Simulation summary

Compound & Space group & System & Method & Remark & Diffusion activation energy at constant vacancy concentration [eV] \\
\hline
tetragonal WSi2 & No. 139 & In diffusion by exchange with a vacancy, Si-site substitutional–vacancy pair, vacancy also on the Si site & optB86b-vdW on r2SCAN geometries & the same calculation in r2SCAN missed its lab check; may not be converged with the cell's size & 0.61 \\